We ran RPBE//rev-vdW-DF2 on the reaction Ru(acac)2(CO)2* → Ru(acac)2(CO)* + CO* on Al-terminated RuAl(100) precovered with 4.3 C2H5 per nm² (1.61 nm² cell, acac: acetylacetonate) (remark: it binds differently on the clean surface) and found that its change in transition-state energy from the clean surface, with both energies relative to the gas is 4.85 eV. When interstitially incorporated C close to where the Al2O3 film meets the 4H-SiC(0001) substrate (0.7 Å into the amorphous Al2O3 from interface 1, the Si face, (0001), of 4H-SiC against Al2O3, bonded to 1 C + 3 Si at charge +2, bonded to 4 Si at charge -2) is calculated with HSE (remark: one site in one model; the defect moves or rebonds away from this site), the total spin magnetization in charge state -2 is 0.00 Bohr magnetons, the shortest interatomic distance from the C atom to a bonded neighbour, Si, charge state -2 is 1.874 Å and the q_IAO(C), charge state -2 is -1.09 e. When an O atom (bonded to 3 Zn; 3.14 Å from the defect) at an O vacancy holding one H (charge +1; as H on metal; the missing O was bonded to 1 Ga and 3 Zn; nearest metals Zn at 1.8 Å, Zn at 1.9 Å, Zn at 2.8 Å, Ga at 3.0 Å and Zn at 3.2 Å) in amorphous Ga-Zn oxide (Ga:Zn = 1:2) is calculated with r²SCAN (remark: not checked against measurements; a learned potential made the glass; includes a lasting rearrangement of the glass; without the cell's charged background, about 0.2 eV higher per unit of positive charge; with the core hole its sign may differ), the ΔEB(O 1s, initial state) with respect to the pristine-film O average is -0.57 eV and the defect-induced initial-state shift in the O 1s binding energy of the same atom is 0.17 eV. When the reaction Ni(EtCp)2* → Ni(cyclo[C(CHCH3)CHCHCHCH])(EtCp)* + H* on Ni/Si-terminated NiSi(111) precovered with 7.8 Ni per nm² (periodic surface cell of 1.54 square nanometres) is calculated with harmonic transition-state theory on RPBE//rev-vdW-DF2 (remark: an adsorbate's ring lies on the surface, and has nearly left its metal; may be too fast, as any rise to the separated fragments isn't counted), the log10 of the forward rate constant in s⁻¹ at 200 °C is 9.8, the log10 of the forward rate constant in s⁻¹ at 300 °C is 10.5 and the log10 of the forward rate constant in s⁻¹ at 400 °C is 11.0. We ran r2SCAN+rVV10//rev-vdW-DF2 on HI adsorbed on Al/Cu-terminated θ-CuAl2(101) (remark: the same calculation in rev-vdW-DF2 missed its lab check; some starts fell apart, so it may be short-lived) and found that its adsorption energy E_ads (negative = bound) is -0.29 eV. When the etch step (*N)(*O)2Si(NH2) + HF(g) → (*N)(*O)2SiF + NH3(g) (HF replacing NH2, with a neighbouring group of the surface as the proton's relay) on amorphous Si2N2O surface with 1.7 NH2/nm², 3.4 OH/nm² and 3.4 NH/nm² (attack on the 1.71 Å bond of the Si with pre-reaction bonds to O (1.63, 1.64 Å) and N (1.71, 1.72 Å), in a cell of 1.18 nm²) is calculated with r2SCAN+rVV10 (remark: not checked against measurements; one patch of a glass that a learned potential made; one site of one small amorphous model; the surface is metastable, as it has a lower form), the initial-state adsorption energy Ead (negative for binding) is -0.99 eV. When an unsupported (100) slab of rutile GeO2 (space group P42/mnm) containing 6 cation layers (2×2 slab model with a 51 Å² cross section, 5 H2O added to each of its two faces) is calculated with LDA on r2SCAN+rVV10 geometries (remark: not checked against measurements), the excess energy over bulk rutile (space group P42/mnm) and isolated H2O at 0 K is -254.2 meV per cation. When a substitutional Cr dopant (CrC) in cubic diamond (C) (q = +1, 1 unpaired spin, defect density 1e20 cm⁻³, without phonon-carrier scattering) is calculated with r2SCAN + T-matrix and Boltzmann transport (remark: this method missed its lab check on dopants that give free carriers; leaves out scattering by the defect's spin or reorientation; rough, as its electronic state depends on the k-points; sensitive to a small gap between the defect's levels), the phonon thermal conductivity at room temperature with the defect's mass mismatch but unchanged force constants is 698 W/mK and the lattice thermal conductivity at room temperature with defect scattering from force-constant changes only is 542 W/mK. When Pd at the Ti position (PdTi) in rutile TiO2 [P42/mnm, tetragonal] (spin magnetic moments of 0 and 1 μB in charge states 0 and -1, respectively) is calculated with DD-r2SCAN (remark: depends on the cell's size; such values missed their lab check), the Franck–Condon shift dFC in charge state 0, from the geometry of charge state -1 is 0.96 eV, the dimensionless Huang–Rhys coupling constant S for the defect relaxing in charge state 0 from its charge -1 geometry is 17, the effective mode energy in charge state 0, one-dimensional 0/-1 configuration coordinate is 49 meV, the Franck–Condon shift dFC in charge state -1, from the geometry of charge state 0 is 0.90 eV, the dimensionless Huang–Rhys coupling constant S for the defect relaxing in charge state -1 from its charge 0 geometry is 16 and the effective mode energy in charge state -1, one-dimensional 0/-1 configuration coordinate is 48 meV. When the vacancy-P pair (VC–PSi) in zincblende SiC (3C, charge state +2, S = 1/2, approx. C_3v symmetry) is calculated with PBEsol on HSE06 geometries, the spin population summed over all C atoms is 0.36 electrons, the spin population summed over all P atoms is 0.30 electrons and the spin population summed over all Si atoms is 0.34 electrons. We ran r²SCAN on Ga at the Al position (GaAl) in Ni2Al3 [P-3m1, trigonal] (energetically preferred site among the inequivalent ones) and found that its Ga Bader charge is -0.04 e, its Ga magnetic moment is 0 Bohr magnetons, its trace of the relaxation volume tensor is -0.2 Å3, its shortest Ga-Ni interatomic distance is 2.43 Å and its shortest Ga-Al interatomic distance is 2.71 Å. When the reaction Si3H8* → SiH3SiH2* + SiH3* on Si-terminated tetragonal MoSi2(112) precovered with 3.6 (Cp) per nm² (periodic surface cell of 1.65 square nanometres) is calculated with optB88-vdW//rev-vdW-DF2 (remark: the same calculation in rev-vdW-DF2 missed its lab check on clean surfaces' barriers; the barrier may be too high, as the path starts above the reactants' lowest state; the layer rearranges into a higher form than its reference, and a lower one may exist; the search may have missed a lower arrangement of the layer), the reaction barrier measured from the adsorbed reactant is 1.74 eV and the apparent activation barrier, referenced to the gas-phase reactant is 1.17 eV. We ran r2SCAN ΔSCF on r2SCAN+rVV10 geometries on a surface Ti atom (bonded to 5 N, and to F of the adsorbate; 0.2 Å above the adsorbate-free surface's top heavy atom; one of 3 alike) beside reacted SF4 (split into FS (on Ti) and 3 × F (on Ti)) on clean TiN(100) (at a coverage of 0.86/nm²) (remark: its lab check passed, but had no case like this; its calibration, in a metal, may not carry over; other products may be lower) and found that its Ti 2p3/2 binding energy (referenced to the Fermi level, calibrated to one measured line) is 455.73 eV. We ran transition-state theory on rev-vdW-DF2//r2SCAN+rVV10 on the reaction SiCl4 → SiCl3* + Cl* (dissociative adsorption) on pristine Ta(110) surface (1.23 nm² simulation cell) (remark: r2SCAN+rVV10 missed its lab check on barriers) and found that its lg(r/s⁻¹) per free surface site, gas → TS, 1 Torr, 200 °C is 4.3, its lg(r/s⁻¹) per free surface site, gas → TS, 1 Torr, 300 °C is 3.9, its lg(r/s⁻¹) per free surface site, gas → TS, 1 Torr, 400 °C is 3.7, its lg(k/s⁻¹), adsorbed state → TS, at 100 °C is 11.5, its lg(k/s⁻¹), adsorbed state → TS, at 200 °C is 11.7 and its lg(k/s⁻¹), adsorbed state → TS, at 300 °C is 11.9. We ran r2SCAN+rVV10 on an As DB with one Al, one Ga and one In back bond near the Al2O3/As-terminated In0.5Ga0.5As(001) interface (1.1 Å into the In0.5Ga0.5As from interface 1, the upper As-terminated (001) face of In0.5Ga0.5As against Al2O3, total charge 0, reaction: As-H + H2O → As-OH + H2) (remark: one path at one site in one model; an end point may not be fully relaxed; may include a change elsewhere in the stack; more than one step, with one saddle converged; the path dips below its end; not checked against measurements) and found that its reverse energy barrier is 0.61 eV. We ran r²SCAN on an N dangling bond (two Si back-bonds) carrying added H in the interface region of Si3N4 on polar GaN (interface 1, GaN (0001) (Ga face)/amorphous Si3N4, d = 5.3 Å into the Si3N4) (remark: one site in one model; a lower structure may be missing; not checked against measurements) and found that its energy gained by binding H, relative to interstitial H 1.8 Å into a-Si3N4, for EF at the centre of the GaN gap is 0.38 eV and its EB for H relative to H_i 1.8 Å into a-Si3N4 (EF at GaN CBM, EB > 0 bound) is 0.65 eV.